Calculated properties

Crystal  System  Method  Remark  Thermochemical threshold energy at 0 K [eV]
gas-phase dissociative electron attachment e⁻ + Nb(NtBu)(NEt2)3 → Nb(NtBu)(NEt2)2 + NEt2⁻  -  r2SCAN-D4//ωB97X-D3(BJ)  not checked against measurements  2.73
the gas-phase dissociative ionization e⁻ + SnEtCl → SnEt + Cl⁺ + 2 e⁻  -  PBE0-D3(BJ)//ωB97X-D3(BJ)  not checked against measurements  16.95
the gas-phase dissociative electron attachment e⁻ + SiMe2I2 → SiMeI2⁻ + CH3  -  CCSD(T)//ωB97X-D3(BJ)  not checked against measurements  1.13
gas-phase dissociative ionization e⁻ + HfCl(NMe2)3 → Hf(NMe2)3 + Cl⁺ + 2 e⁻  -  ωB97M-V//ωB97X-D3(BJ)  not checked against measurements  18.72
the gas-phase dissociative electron attachment e⁻ + MoCl2(CO)3 → MoCl(CO)3⁻ + Cl  -  r2SCAN-D4//ωB97X-D3(BJ)  not checked against measurements; a ground state's spin is unsure  -0.40
dissociative electron attachment to gas-phase SbF₄ yielding SbF₃⁻ + F  -  B2GP-PLYP-D3(BJ)//ωB97X-D3(BJ)  not checked against measurements  0.63
the gas-phase dissociative ionization e⁻ + SO2F2 → SO2F + F⁺ + 2 e⁻  -  r2SCAN-D4//ωB97X-D3(BJ)  not checked against measurements  21.89
gas-phase dissociative ionization e⁻ + ZrMeF2 → ZrMeF + F⁺ + 2 e⁻  -  CCSD(T)//ωB97X-D3(BJ)  not checked against measurements; a ground state's spin is unsure  24.35
gas-phase DEA pathway of C₂H₅Cl with CH₂Cl⁻ as the ionic fragment and CH₃ as the neutral fragment  parent molecule: chloroethane  r2SCAN-D4//ωB97X-D3(BJ)  not checked against measurements  2.95
gas-phase electron-impact dissociative ionization Si(CF₃)F₂ + e⁻ → F⁺ + Si(CF₃)F + 2e⁻  -  B2GP-PLYP-D3(BJ)//ωB97X-D3(BJ)  not checked against measurements  22.40
the gas-phase ion-pair formation e⁻ + CrH2 → CrH⁺ + H⁻ + e⁻  -  r2SCAN-D4//ωB97X-D3(BJ)  not checked against measurements  9.32
gas-phase ion-pair formation e⁻ + GeMe3(CH2tBu) → GeMe2(CH2tBu)⁺ + CH3⁻ + e⁻  -  r2SCAN-D4//ωB97X-D3(BJ)  not checked against measurements  9.32
loss of F⁻ from RuF₂ on gas-phase electron attachment to leave neutral RuF  -  B2GP-PLYP-D3(BJ)//ωB97X-D3(BJ)  not checked against measurements  1.83
the gas-phase dissociative ionization e⁻ + Ir(PF3) → Ir⁺ + PF3 + 2 e⁻  -  CCSD(T)//ωB97X-D3(BJ)  not checked against measurements; a ground state's spin is unsure  11.34
the gas-phase dissociative ionization e⁻ + P(NH2) → P⁺ + NH2 + 2 e⁻  -  r2SCAN-D4//ωB97X-D3(BJ)  not checked against measurements; a ground state's spin is unsure  13.73
gas-phase dissociative ionization e⁻ + MoO(OMe)2 → MoO(OMe) + OCH3⁺ (rearranged) + 2 e⁻  -  PBE0-D3(BJ)//ωB97X-D3(BJ)  not checked against measurements; a ground state's spin is unsure  10.93
gas-phase dissociative electron attachment e⁻ + InMe(NHMe) → InMe + NHMe⁻  -  CCSD(T)//ωB97X-D3(BJ)  not checked against measurements  0.87
gas-phase dissociative ionization e⁻ + GaCp → Ga + Cp⁺ + 2 e⁻  -  B2GP-PLYP-D3(BJ)//ωB97X-D3(BJ)  not checked against measurements  11.92
dissociative attachment of a free electron to an isolated CdF molecule producing Cd and F⁻  -  PBE0-D3(BJ)//ωB97X-D3(BJ)  not checked against measurements  -0.71
gas-phase ion-pair formation e⁻ + SnCl3(OPh) → SnCl3⁻ + OPh⁺ + e⁻  -  B2GP-PLYP-D3(BJ)//ωB97X-D3(BJ)  not checked against measurements  6.82
reaction IrH(PF₃)₄(g) + e⁻ → IrH(PF₃)₃⁺(g) + PF₃⁻(g) + e⁻  -  PBE0-D3(BJ)//ωB97X-D3(BJ)  not checked against measurements  10.46
dissociative attachment of a free electron to an isolated SCl molecule producing S and Cl⁻  -  r2SCAN-D4//ωB97X-D3(BJ)  not checked against measurements  -0.49
gas-phase ion-pair formation e⁻ + Nb(OEt)4 → Nb(OEt)3⁺ + OEt⁻ + e⁻  -  r2SCAN-D4//ωB97X-D3(BJ)  not checked against measurements  7.69
gas-phase dissociative ionization e⁻ + ZrEt → Zr⁺ + C2H5 + 2 e⁻  -  CCSD(T)//ωB97X-D3(BJ)  not checked against measurements; a ground state's spin is unsure; an atom's spin-orbit lowering may be too small  9.01
reaction SiH(NCO)(g) + e⁻ → SiH(g) + NCO⁺(g) + 2e⁻  -  r2SCAN-D4//ωB97X-D3(BJ)  not checked against measurements  16.34
dissociative electron attachment to gas-phase WO₂Cl yielding WOCl⁻ + O  -  ωB97M-V//ωB97X-D3(BJ)  not checked against measurements; a ground state's spin is unsure  5.02
the gas-phase dissociative electron attachment e⁻ + IrH(PF3)4 → IrH(PF3)3 + PF3⁻  -  PBE0-D3(BJ)//ωB97X-D3(BJ)  not checked against measurements  2.16
the gas-phase ion-pair formation e⁻ + MoCp2(NH2)2 → MoCp(NH2)2⁺ + Cp⁻ + e⁻  -  r2SCAN-D4//ωB97X-D3(BJ)  not checked against measurements; a ground state's spin is unsure  6.33
gas-phase dissociative electron attachment e⁻ + MoCp2(NH2) → MoCp(NH2) + Cp⁻  -  PBE0-D3(BJ)//ωB97X-D3(BJ)  not checked against measurements  1.66
HfFCl₂⁺ formation from gas-phase HfFCl₃ (e⁻ + HfFCl₃ → HfFCl₂⁺ + Cl + 2e⁻)  -  r2SCAN-D4//ωB97X-D3(BJ)  not checked against measurements  13.13
reaction ZrCl₃(NH₂)(g) + e⁻ → ZrCl₃⁺(g) + NH₂⁻(g) + e⁻  -  B2GP-PLYP-D3(BJ)//ωB97X-D3(BJ)  not checked against measurements  11.46
gas-phase dissociative electron attachment e⁻ + HfCpH2 → HfH2⁻ + Cp  -  CCSD(T)//ωB97X-D3(BJ)  not checked against measurements  4.12